Computed values

With r2SCAN+rVV10, we obtain for amorphous HfO2 with an initial OH coverage of 6.7 nm⁻², after substitution of 1.7 OH/nm² by Cl (cell area 1.20 nm²) (remark: a rebuilt layer, which a real surface needn't reach; from a provisional projection; one patch of a glass that a learned potential made) a mean ICOHP for Cl-Hf pairs where the added Cl binds to 1 Hf of -3.87 eV and a mean Cl-Hf bond order (ICOBI) for added Cl bonded to 1 Hf of 0.59.